O vacancy in TaN(001)/a-HfO2/TaN(001), site in the amorphous HfO2 film with 3 Hf bonds, 3.7 Å from the electrode's outermost plane at interface 2, 8.0×10¹³ cm⁻² / LAK (remark: one site in one model; not checked against measurements) / defect formation energy at the electrode Fermi level, referenced to O2 molecules: 6.22 eV / E_scav(O), this site → interstitial in the electrode interior (negative = exothermic): 5.11 eV / E_scav(O), this site → pre-existing V_N in the electrode (negative = exothermic): 4.83 eV / O transfer energy from this site to the nearer interface (negative = favourable): 2.51 eV
the gas-phase reaction Al(CH3)Br2 → AlBr + CH3Br / r²SCAN-D4//PBE0-D3(BJ) (remark: the same calculation in ωB97M-V missed its lab check on main-group barriers; the program warned about an electronic state) / activation enthalpy at 298 K (one step): 396.8 kJ mol⁻¹
rhombohedral LN in R3c, no. 161, In substituting for Nb (In(Nb)) / DD-RSH-CAM / shortest In–O bond length, q = +1: 2.01 angstrom / In off-site displacement, q = +1: 0.61 angstrom / shortest In–O bond length, q = -1: 2.07 angstrom / In off-site displacement, q = -1: 0.17 angstrom / shortest In–O bond length, q = -2: 2.08 angstrom / In off-site displacement, q = -2: 0.07 angstrom
wurtzite CoO(0001) with 5.7 bridging OH per nm² (a model of cobalt's native oxide), reaction Ru(EtCp)2 → C14H17Ru* + H* (by C-H scission, and then H2O leaves to the gas; Ru(EtCp)2 = bis(ethylcyclopentadienyl)ruthenium) at a full inhibitor layer of acetylacetone (enol) (bound by Hacac + OH* → C5H7O2* + H2O; 2.8 per nm²), less one molecule per cell,, 1.40 nm² cell, gas at 10 Pa / transition-state theory on rev-vdW-DF2//r²SCAN+rVV10 (remark: not checked against measurements; an unconfirmed saddle; this method nearly closes the oxide's gap; with estimated vibrations) / log10(r_net / s⁻¹) per site at 150 °C, competing reactions neglected: -9.5 / log10(r_net / s⁻¹) per site at 250 °C, competing reactions neglected: -7.2 / log10(r_net / s⁻¹) per site at 350 °C, competing reactions neglected: -5.9